DFT results

formula  case  method  remark  ¹⁷O quadrupolar coupling constant C_Q [MHz]
a-InGaZnO4 (cooling rate 3 K/ps)  O atom (bonded to 2 In and 2 Zn; 2.92 Å from the defect) at interstitial H (charge -1; as a hydroxyl; nearest metals Zn at 2.3 Å, Ga at 2.3 Å, In at 2.5 Å, Ga at 2.8 Å and In at 2.8 Å)  HSE06 on r²SCAN geometries  such values missed their lab check; a learned potential made the glass; it may ionize in a larger cell; metals trap two of the electrons, and in HSE06 such forms are almost never as stable as charge +1  -2.28